Computed values

r2SCAN+rVV10 run on Al2Te2Se (space group Imm2) finished: elastic constant C44 = 22.3 GPa, elastic constant C55 = 22.7 GPa, elastic constant C66 = 9.1 GPa